r²SCAN gives rhombohedral Mg$_2$AlCr$_3$S$_8$ (R$\bar{3}$m) (300 K) a κ$_L$ along a in a single 100 nm grain of 8.5 W m-1 K-1, a grain-interior phonon thermal conductivity parallel to b at 100 nm grain size of 8.5 W m-1 K-1 and a κ$_L$ ∥ c (within one 100 nm grain) of 7.6 W m-1 K-1.

r2SCAN+U predicts that monoclinic LiFeGe$_2$O$_6$ (C2/c) (300 K) has a κ$_L$ along a in a single 100 nm grain of 3.2 W m-1 K-1, a grain-interior phonon thermal conductivity parallel to b at 100 nm grain size of 3.1 W m-1 K-1 and a κ$_L$ ∥ c (within one 100 nm grain) of 5.8 W m-1 K-1.